Relaxed structures from a DFT study of RhCl(PF3)2 adsorbed on Rh(211) precovered with 7.9 CH3 per nm²

They can include metastable forms and reference structures, such as a clean host or a free molecule. Learned potentials proposed many of the starting structures, and made any amorphous part.

A slab (C14ClF6H42P2Rh121), relaxed in rev-vdW-DF2 with the first 60 atoms held:
186
Lattice="13.4753 0 0 -2.6951 13.2031 0 0 0 27.5" pbc="T T F"
Rh 6.738 0 6
Rh -0.27 1.32 6
Rh 6.199 2.641 6
Rh -0.808 3.961 6
Rh 5.66 5.281 6
Rh -1.347 6.601 6
Rh 5.121 7.922 6
Rh -1.887 9.242 6
Rh 4.582 10.562 6
Rh -2.426 11.883 6
Rh 2.156 0.44 6.778
Rh 8.624 1.76 6.778
Rh 1.617 3.081 6.778
Rh 8.085 4.401 6.778
Rh 1.078 5.721 6.778
Rh 7.546 7.042 6.778
Rh 0.539 8.362 6.778
Rh 7.007 9.682 6.778
Rh 0 11.002 6.778
Rh 6.468 12.323 6.778
Rh 11.05 0.88 7.556
Rh 4.043 2.2 7.556
Rh 10.511 3.521 7.556
Rh 3.504 4.841 7.556
Rh 9.972 6.161 7.556
Rh 2.965 7.482 7.556
Rh 9.433 8.802 7.556
Rh 2.426 10.122 7.556
Rh 8.894 11.443 7.556
Rh 1.887 12.763 7.556
Rh 0 0 8.334
Rh 6.468 1.32 8.334
Rh -0.539 2.641 8.334
Rh 5.929 3.961 8.334
Rh -1.078 5.281 8.334
Rh 5.39 6.601 8.334
Rh -1.617 7.922 8.334
Rh 4.851 9.242 8.334
Rh -2.156 10.562 8.334
Rh 4.312 11.883 8.334
Rh 8.894 0.44 9.112
Rh 1.887 1.76 9.112
Rh 8.355 3.081 9.112
Rh 1.347 4.401 9.112
Rh 7.816 5.721 9.112
Rh 0.808 7.042 9.112
Rh 7.277 8.362 9.112
Rh 0.27 9.682 9.112
Rh 6.738 11.002 9.112
Rh -0.269 12.323 9.112
Rh 4.312 0.88 9.89
Rh 10.78 2.2 9.89
Rh 3.773 3.521 9.89
Rh 10.241 4.841 9.89
Rh 3.234 6.161 9.89
Rh 9.702 7.482 9.89
Rh 2.695 8.802 9.89
Rh 9.163 10.122 9.89
Rh 2.156 11.443 9.89
Rh 8.624 12.763 9.89
Rh 6.192 2.637 10.637
Rh 12.654 3.97 10.639
Rh 5.643 5.287 10.646
Rh 12.127 6.598 10.646
Rh 5.115 7.927 10.643
Rh 11.583 9.235 10.648
Rh 11.035 11.87 10.646
Rh 4.031 13.201 10.648
Rh 13.187 1.314 10.656
Rh 4.576 10.561 10.657
Rh 2.129 0.427 11.391
Rh 8.612 1.752 11.433
Rh 1.594 3.087 11.399
Rh 8.059 4.398 11.398
Rh 1.077 5.714 11.441
Rh 7.519 7.043 11.432
Rh 0.518 8.342 11.441
Rh -0.023 10.98 11.41
Rh 6.442 12.321 11.447
Rh 6.979 9.686 11.456
Rh 11.019 0.893 12.242
Rh 4.034 2.212 12.197
Rh 10.523 3.515 12.193
Rh 3.494 4.835 12.232
Rh 9.992 6.168 12.174
Rh 2.96 7.48 12.209
Rh 9.427 8.819 12.179
Rh 2.435 10.115 12.194
Rh 8.875 11.47 12.215
Rh 1.886 12.767 12.188
Rh 6.467 1.339 12.976
Rh -0.528 2.61 12.994
Rh 5.903 3.968 12.964
Rh -1.067 5.266 12.989
Rh 5.363 6.601 13
Rh 11.837 7.931 13.004
Rh 4.817 9.213 13.008
Rh 11.282 10.554 13.014
Rh 4.29 11.88 13.005
Rh 10.758 13.172 13.027
Rh 1.863 1.725 13.656
Rh 8.355 3.095 13.683
Rh 7.798 5.734 13.681
Rh -0.316 12.308 13.678
Rh 8.84 0.477 13.804
Rh 1.34 4.37 13.767
Rh 0.775 7.032 13.802
Rh 7.245 8.321 13.832
Rh 0.252 9.702 13.775
Rh 6.685 11.002 13.8
Rh 4.219 0.852 14.417
Rh 10.224 4.864 14.386
Rh 9.082 10.107 14.446
Rh 2.091 11.485 14.444
Rh 3.162 6.126 14.526
Rh 9.673 7.472 14.459
Rh 2.635 8.806 14.491
Rh 10.816 2.235 14.609
Rh 3.874 3.504 14.568
Rh 8.572 12.783 14.575
Rh -0.149 1.354 15.289
H 6.73 1.515 15.353
C 7.665 0.938 15.496
C 8.341 4.507 15.533
H -1.178 7.151 15.597
H 4.887 10.151 15.57
H 7.486 5.208 15.669
H 5.553 5.254 15.727
C -0.124 6.877 15.684
C -0.347 10.002 15.748
C 5.794 10.753 15.668
H 7.946 3.508 15.801
C 6.682 7.874 15.803
Cl 0.587 3.557 15.873
H 5.624 8.139 15.879
H -1.028 9.168 15.93
H -0.874 10.956 15.866
H 4.681 13.161 15.877
H 6.037 3.538 16.04
C 5.208 4.25 15.993
H -0.036 5.849 16.043
H 6.811 6.823 16.08
H 5.567 11.735 16.079
H 3.292 1.053 16.152
H 8.296 1.466 16.217
C 3.702 2.107 16.204
H 9.051 4.784 16.332
H 0.394 7.576 16.348
H 6.518 10.245 16.308
C 9.872 10.349 16.317
H 10.793 9.78 16.43
H 0.507 9.959 16.432
C 2.467 12.17 16.371
C 9.996 7.141 16.48
H 7.294 8.487 16.476
C 3.007 8.919 16.527
H 10.066 11.409 16.487
H 5.229 0.045 16.564
H 2.84 2.655 16.614
C 2.841 5.908 16.569
H 3.436 11.725 16.632
C 7.898 12.721 16.561
H 9.653 0.058 16.695
P 10.909 2.756 16.727
H 10.576 6.234 16.684
H 2.633 4.866 16.832
H 3.857 8.284 16.795
H 7.753 11.668 16.8
H 4.541 2.123 16.91
H 2.001 6.532 16.873
H 9 7.066 16.942
H 10.541 7.997 16.892
H 3.201 9.942 16.85
H 4.692 4.277 16.958
H 3.773 6.247 17.043
H 2.093 8.543 17.009
H 9.089 9.983 17.003
H 1.652 11.743 16.975
P 0.637 0.515 17.157
F 11.357 4.221 17.17
F -0.771 12.777 17.18
H 8.667 13.136 17.207
F 9.537 2.739 17.552
F 11.725 2.039 17.895
F 1.193 1.592 18.181
F 10.601 12.883 18.233

A slab (C14ClF6H42P2Rh121), relaxed in rev-vdW-DF2 with the first 60 atoms held:
186
Lattice="13.4753 0 0 -2.6951 13.2031 0 0 0 30" pbc="T T F"
Rh 6.738 0 6
Rh -0.27 1.32 6
Rh 6.199 2.641 6
Rh -0.808 3.961 6
Rh 5.66 5.281 6
Rh -1.347 6.601 6
Rh 5.121 7.922 6
Rh -1.887 9.242 6
Rh 4.582 10.562 6
Rh -2.426 11.883 6
Rh 2.156 0.44 6.778
Rh 8.624 1.76 6.778
Rh 1.617 3.081 6.778
Rh 8.085 4.401 6.778
Rh 1.078 5.721 6.778
Rh 7.546 7.042 6.778
Rh 0.539 8.362 6.778
Rh 7.007 9.682 6.778
Rh 0 11.002 6.778
Rh 6.468 12.323 6.778
Rh 11.05 0.88 7.556
Rh 4.043 2.2 7.556
Rh 10.511 3.521 7.556
Rh 3.504 4.841 7.556
Rh 9.972 6.161 7.556
Rh 2.965 7.482 7.556
Rh 9.433 8.802 7.556
Rh 2.426 10.122 7.556
Rh 8.894 11.443 7.556
Rh 1.887 12.763 7.556
Rh 0 0 8.334
Rh 6.468 1.32 8.334
Rh -0.539 2.641 8.334
Rh 5.929 3.961 8.334
Rh -1.078 5.281 8.334
Rh 5.39 6.601 8.334
Rh -1.617 7.922 8.334
Rh 4.851 9.242 8.334
Rh -2.156 10.562 8.334
Rh 4.312 11.883 8.334
Rh 8.894 0.44 9.112
Rh 1.887 1.76 9.112
Rh 8.355 3.081 9.112
Rh 1.347 4.401 9.112
Rh 7.816 5.721 9.112
Rh 0.808 7.042 9.112
Rh 7.277 8.362 9.112
Rh 0.27 9.682 9.112
Rh 6.738 11.002 9.112
Rh -0.269 12.323 9.112
Rh 4.312 0.88 9.89
Rh 10.78 2.2 9.89
Rh 3.773 3.521 9.89
Rh 10.241 4.841 9.89
Rh 3.234 6.161 9.89
Rh 9.702 7.482 9.89
Rh 2.695 8.802 9.89
Rh 9.163 10.122 9.89
Rh 2.156 11.443 9.89
Rh 8.624 12.763 9.89
Rh 6.729 0.001 10.643
Rh 6.194 2.642 10.646
Rh 4.571 10.56 10.645
Rh 11.038 11.888 10.648
Rh 13.202 1.32 10.652
Rh 12.665 3.953 10.653
Rh 5.65 5.275 10.653
Rh 12.114 6.594 10.653
Rh 5.106 7.921 10.653
Rh 11.567 9.242 10.652
Rh 2.129 0.45 11.44
Rh 8.6 1.762 11.418
Rh 1.593 3.067 11.447
Rh 8.062 4.395 11.439
Rh 1.055 5.698 11.425
Rh 7.521 7.032 11.421
Rh 0.526 8.357 11.402
Rh 6.985 9.671 11.441
Rh -0.04 11.007 11.42
Rh 6.446 12.312 11.416
Rh 11.054 0.885 12.189
Rh 4.047 2.207 12.188
Rh 10.51 3.519 12.189
Rh 3.511 4.838 12.192
Rh 9.983 6.16 12.196
Rh 2.975 7.484 12.184
Rh 9.437 8.802 12.199
Rh 2.42 10.139 12.196
Rh 8.867 11.454 12.21
Rh 1.86 12.772 12.187
Rh 6.457 1.321 13.001
Rh 12.928 2.651 13.013
Rh 5.912 3.952 13.02
Rh 12.382 5.272 13.021
Rh 5.369 6.598 13.009
Rh 11.847 7.92 13.004
Rh 4.827 9.243 13.009
Rh 11.283 10.56 13.015
Rh 4.313 11.888 12.983
Rh -2.691 13.197 12.995
Rh 8.857 0.428 13.673
Rh 7.806 5.712 13.748
Rh 0.791 7.053 13.689
Rh 7.26 8.355 13.746
Rh 0.241 9.666 13.675
Rh 1.871 1.747 13.825
Rh 8.32 3.059 13.816
Rh 1.33 4.425 13.818
Rh 6.677 10.991 13.814
Rh -0.327 12.273 13.793
Rh 3.235 6.185 14.446
Rh 2.184 11.454 14.42
Rh 8.612 12.76 14.432
Rh 4.302 0.83 14.451
Rh 10.738 2.138 14.457
Rh 3.731 3.481 14.482
Rh 10.21 4.778 14.479
Rh 9.771 7.483 14.477
Rh 2.57 8.813 14.496
Rh 9.092 10.139 14.497
C 7.618 7.012 15.536
H 4.842 10.92 15.742
C -0.804 11.613 15.723
C 1.277 1.545 15.826
H 6.639 2.486 15.768
C 7.687 2.803 15.794
C 0.685 4.928 15.754
H 7.165 6.031 15.818
H 6.831 7.767 15.778
C 5.938 10.992 15.768
H 0.498 0.777 15.864
H -0.205 4.307 15.92
H 0.403 5.989 15.897
H -0.644 10.531 15.88
H -1.868 11.838 15.867
H 11.976 7.044 15.952
C 11.152 7.764 16.016
H 11.54 8.789 16.004
C 2.438 13.001 16.102
C 11.183 1.039 16.203
H 0.89 2.506 16.177
C 4.227 6.624 16.199
H 8.456 7.179 16.243
H 6.119 0.243 16.302
H 8.303 2.03 16.277
H 7.791 3.752 16.338
H 5.07 5.934 16.314
H 4.575 7.663 16.251
H 6.363 10.127 16.292
H 2.571 11.882 16.292
H 6.244 11.924 16.269
H 8.832 13.159 16.326
H 2.137 1.241 16.436
H -0.186 12.175 16.437
C 4.183 3.368 16.491
C 10.481 4.587 16.514
H 1.483 4.679 16.465
C 2.076 9.005 16.502
H 12.012 1.618 16.638
C 9.164 10.278 16.563
H 5.149 3.857 16.677
H 1.322 9.775 16.714
H 10.269 1.115 16.811
H 11.477 4.965 16.782
H 1.695 8.027 16.833
H 4.39 0.09 16.865
H 4.215 2.333 16.855
H 10.351 3.557 16.871
H 10.559 7.585 16.927
H 10.2 10.484 16.869
H 8.487 11.055 16.943
H 3.371 3.912 16.997
H 9.701 5.224 16.961
H 3.464 6.438 16.973
H 3.018 9.242 17.024
H 8.848 9.299 16.958
F 6.244 8.548 18.223
Cl 8.163 5.999 19.124
F 11.566 6.688 19.178
P 6.767 8.792 19.69
F 6.598 10.362 19.744
Rh 8.725 7.919 20.256
F 5.444 8.391 20.449
P 10.798 7.155 20.469
F -1.587 8.139 21.052
F 11.102 5.898 21.368

A slab (C14H42Rh120), relaxed in rev-vdW-DF2 with the first 60 atoms held:
176
Lattice="13.4753 0 0 -2.6951 13.2031 0 0 0 27.5" pbc="T T F"
Rh 6.738 0 6
Rh -0.27 1.32 6
Rh 6.199 2.641 6
Rh -0.808 3.961 6
Rh 5.66 5.281 6
Rh -1.347 6.601 6
Rh 5.121 7.922 6
Rh -1.887 9.242 6
Rh 4.582 10.562 6
Rh -2.426 11.883 6
Rh 2.156 0.44 6.778
Rh 8.624 1.76 6.778
Rh 1.617 3.081 6.778
Rh 8.085 4.401 6.778
Rh 1.078 5.721 6.778
Rh 7.546 7.042 6.778
Rh 0.539 8.362 6.778
Rh 7.007 9.682 6.778
Rh 0 11.002 6.778
Rh 6.468 12.323 6.778
Rh 11.05 0.88 7.556
Rh 4.043 2.2 7.556
Rh 10.511 3.521 7.556
Rh 3.504 4.841 7.556
Rh 9.972 6.161 7.556
Rh 2.965 7.482 7.556
Rh 9.433 8.802 7.556
Rh 2.426 10.122 7.556
Rh 8.894 11.443 7.556
Rh 1.887 12.763 7.556
Rh 0 0 8.334
Rh 6.468 1.32 8.334
Rh -0.539 2.641 8.334
Rh 5.929 3.961 8.334
Rh -1.078 5.281 8.334
Rh 5.39 6.601 8.334
Rh -1.617 7.922 8.334
Rh 4.851 9.242 8.334
Rh -2.156 10.562 8.334
Rh 4.312 11.883 8.334
Rh 8.894 0.44 9.112
Rh 1.887 1.76 9.112
Rh 8.355 3.081 9.112
Rh 1.347 4.401 9.112
Rh 7.816 5.721 9.112
Rh 0.808 7.042 9.112
Rh 7.277 8.362 9.112
Rh 0.27 9.682 9.112
Rh 6.738 11.002 9.112
Rh -0.269 12.323 9.112
Rh 4.312 0.88 9.89
Rh 10.78 2.2 9.89
Rh 3.773 3.521 9.89
Rh 10.241 4.841 9.89
Rh 3.234 6.161 9.89
Rh 9.702 7.482 9.89
Rh 2.695 8.802 9.89
Rh 9.163 10.122 9.89
Rh 2.156 11.443 9.89
Rh 8.624 12.763 9.89
Rh 13.193 1.317 10.648
Rh 6.187 2.632 10.648
Rh 5.64 5.278 10.64
Rh 12.114 6.611 10.644
Rh 5.106 7.93 10.639
Rh 11.586 9.244 10.647
Rh 11.043 11.872 10.645
Rh 12.645 3.963 10.653
Rh 4.577 10.563 10.666
Rh 4.029 13.182 10.664
Rh 2.129 0.414 11.41
Rh 8.616 1.747 11.406
Rh 1.61 3.082 11.387
Rh 8.058 4.393 11.447
Rh 1.038 5.733 11.419
Rh 7.517 7.042 11.408
Rh 0.519 8.364 11.436
Rh 6.974 9.673 11.438
Rh -0.019 10.987 11.44
Rh 6.451 12.3 11.436
Rh 11.051 0.89 12.222
Rh 4.058 2.195 12.186
Rh 10.522 3.514 12.215
Rh 3.496 4.872 12.189
Rh 9.961 6.167 12.206
Rh 2.938 7.5 12.195
Rh 9.423 8.808 12.183
Rh 2.427 10.109 12.208
Rh 8.895 11.443 12.189
Rh 1.88 12.736 12.222
Rh 5.364 6.604 12.95
Rh 13.448 0.007 13.014
Rh 6.46 1.354 12.971
Rh -0.536 2.647 12.99
Rh 5.896 3.952 13.019
Rh 12.383 5.277 13.012
Rh -1.605 7.916 12.982
Rh 4.833 9.237 13.015
Rh -2.162 10.586 13.001
Rh 4.329 11.899 13.159
Rh 8.956 0.402 13.719
Rh 1.844 1.791 13.66
Rh 8.356 3.104 13.716
Rh 1.334 4.391 13.684
Rh 7.765 5.701 13.742
Rh 0.765 7.007 13.812
Rh 7.238 8.28 13.765
Rh 0.205 9.656 13.788
Rh 6.768 10.905 13.825
Rh -0.331 12.345 13.781
Rh 4.214 0.866 14.439
Rh 3.71 3.51 14.447
Rh 3.242 6.155 14.419
Rh 9.763 7.494 14.404
Rh 9.171 10.063 14.449
Rh 2.077 11.385 14.435
Rh 10.754 2.21 14.539
Rh 10.196 4.885 14.482
Rh 8.635 12.698 14.48
Rh 2.707 8.791 14.608
C 4.498 12.843 15.07
H 6.419 0.4 15.313
H 8.172 0.112 15.431
C 6.987 7.002 15.485
H 7.066 5.858 15.55
H 5.933 7.186 15.727
C -0.67 9.648 15.687
H 13.062 1.738 15.813
H -0.808 6.284 15.802
C 0.271 6.471 15.773
H -1.164 8.681 15.821
H 5.288 10.118 15.841
H -1.408 10.456 15.761
C 6.323 10.475 15.831
H 4.416 11.998 15.763
C -0.209 13.098 15.792
H 12.663 3.488 15.883
H 1.567 0.459 16.01
H 8.362 2.423 15.981
C 12.264 2.471 15.995
H 0.811 5.572 16.114
H 3.328 0.52 16.228
C 9.429 2.202 16.209
H 3.614 6.368 16.238
C 3.363 7.502 16.204
C 9.619 9.061 16.232
C 4.551 3.487 16.332
H 7.652 7.368 16.277
H 9.959 7.988 16.328
H 6.965 9.706 16.271
C 2.573 10.192 16.264
H 2.142 11.26 16.336
H 0.535 7.327 16.408
H 0.112 9.787 16.442
H 6.436 11.411 16.395
H -0.184 12.164 16.371
H 5.165 2.587 16.495
H 5.178 4.382 16.462
C 10.349 5.316 16.51
H 10.312 12.445 16.516
C 9.213 12.453 16.453
H 9.485 1.194 16.644
H 4.285 7.971 16.581
H 10.433 9.644 16.683
H 3.572 10.264 16.716
H 10.783 6.291 16.761
H 8.704 9.128 16.839
H 9.77 2.939 16.941
H 11.009 4.538 16.915
H 9.338 5.234 16.943
H 2.56 7.581 16.95
H 1.901 9.64 16.935
H 8.797 11.547 16.908
H 11.507 0.141 16.957
H 11.841 2.331 17
H 3.7 3.501 17.032
